formula	symmetry	system	method	remark	formation energy [eV]
WMoGeSi3	P4/mmm	neutral Ge vacancy, 48-atom cell, from the pure elements	r2SCAN meta-GGA	-	2.10
monoclinic magnesium phosphide (Mg5P8)	C2/m	neutral phosphorus vacancy (V_P) (site 3 of 3), 26-atom cell, P-rich	DFT-LDA	doubtful: it includes the strain energy of another functional's geometry	1.46
monoclinic calcium ruthenium bismuth oxide (CaRuBi2O8)	P2/m	neutral oxygen vacancy (V_O) (site 1 of 3), 24-atom cell, from the pure elements	SOGGA	-	0.47
Ca3Mg4La	P4/mmm	neutral Ca interstitial, 32-atom cell, from the pure elements	DFT (PBEsol)	-	2.13
Ca2LaTaO6	R-3	neutral O vacancy, 30-atom cell, from the pure elements	r2SCAN meta-GGA	-	6.88
tetragonal gold silver telluride (AuAg5Te8)	I-4	neutral interstitial silver (Ag_i), 28-atom cell, from the pure elements	DFT-LDA	doubtful: it includes the strain energy of another functional's geometry	0.11
Ta2Se9	P-1	neutral Se vacancy (site 4 of 9), 44-atom cell, Ta-rich	rev-vdW-DF2	doubtful: it includes the strain energy of another functional's geometry	0.04
hexagonal niobium vanadium nitride (Nb4VN5)	P-6m2	neutral vanadium vacancy (Vac_V), 40-atom cell, from the pure elements	HSE06 hybrid DFT	doubtful: it includes the strain energy of another functional's geometry	3.99